First-principles data

Formula & Space group & Case & Theory & Remark & Result \\
\hline
Ca3Cu2Ni2As4 & P-3m1, no. 164 & neutral Ni vacancy defect, 33-atom supercell, elemental reference states & HSE06 hybrid DFT & doubtful: it includes the strain energy of another functional's geometry & formation energy E_f 1.5 eV \\
β-PdCu & - & Ge on the Cu site, 1 of 16 replaced & r²SCAN+SOC & - & electronic density of states near the Fermi level (within about 0.4 eV) 0.531 states/eV per atom \\
LaRuCoB2 & I-4m2 & - & r2SCAN meta-GGA & - & computed electronic band gap 0.0 eV \\
Nb2Pt3S8Se2 & P-3m1, no. 164 & neutral Pt vacancy defect (next to 6 Se), 45-atom supercell, elemental reference states & DFT-LDA & doubtful: it includes the strain energy of another functional's geometry & formation energy E_f 2.9 eV \\
alpha-LiNbWO6 & - & neutral antisite W on the Li sublattice, cell size N_atoms = 36 & r2SCAN meta-GGA & - & mean outward displacement of first-shell atoms from the defect site -0.104 Å; largest displacement of a host atom 0.224 Å \\
Sb3Se4 & - & 2D sheet & GGA-PBEsol & doubtful & electron work function 4.6 eV \\
Sc2GaAlO6 & R-3, no. 148 & - & GGA-PBEsol & - & elastic constant C33 211.8 GPa; elastic constant C44 72.94 GPa; maximum phonon frequency at Γ (simulation cell) 689.2 cm⁻¹; polycrystalline Poisson's ratio ν (Hill average) 0.275; longitudinal wave speed cL in a polycrystal 7.772 km/s; transverse elastic wave velocity in the polycrystal 4.332 km/s \\
ZrNb2N(100) slab & P4/nmm, no. 129 & 8.2 Å thick film & GGA-PBEsol & - & specific surface energy 2.6 J/m² \\
Ru2Co(0001) slab & P-3m1, no. 164 & 18.9 Å thick film & MS-B86bl & - & maximum site-projected spin moment 1.731 μB \\
Ti2Co3Si & P6_3/mmc, no. 194 & - & r2SCAN meta-GGA & - & formation energy per atom -0.5 eV/atom \\
BaGa3Al & - & slab model of the (100) surface, thickness ~11 Å, In replacing the outermost Al atoms & r2SCAN meta-GGA & doubtful & electronic density of states near the Fermi level (within about 0.2 eV) 0.477 states/eV per atom \\
Ba4SrAu & P21/m & Pd substituting for Au, 1 in 4 & MS-B86bl & doubtful: it includes the strain energy of another functional's geometry & substitution energy E_sub 0.4 eV \\